Computed values

Calculations on PdAg2(100) [C2/m] (slab thickness = 16.9 Å) with MACE-MPA-0 (machine-learned potential) yield a surface energy γ of 1.15 J/m2.